Computed values

compound	symmetry	method	remark	result
Au6Nb2Ta	#166	DFT (r2SCAN)	-	density 16.63 g/cm³; mean distance to the nearest neighbour 2.702 Å; lattice constant a 8.063 Å; lattice constant c 8.237 Å; mean distance from Nb to its 14 nearest neighbours 2.979 Å; mean distance from Ta to its 14 nearest neighbours 2.980 Å
Al3NiRu2	#164	DFT (LDA)	-	density of states within about 0.2 eV of the Fermi level 0.235 states/eV per atom
Zn2LaInSi	I4mm	TASK	-	density of states within about 0.2 eV of the Fermi level 0.274 states/eV per atom
Cu4PdHf	#216	hybrid DFT (HSE06)	without LO-TO splitting	highest zone-center phonon 336 cm-1